* Ga2Te5 (space group I4/m), holes: HSE06 with spin–orbit coupling Seebeck coefficient at 300 K and a carrier concentration of 1e+18 cm⁻³ 624 uV/K, Seebeck coefficient at 300 K and a carrier concentration of 1e+19 cm⁻³ 426 uV/K, Seebeck coefficient at 300 K and a carrier concentration of 1e+20 cm⁻³ 228 uV/K, Seebeck coefficient at 300 K and a carrier concentration of 1e+21 cm⁻³ 55 uV/K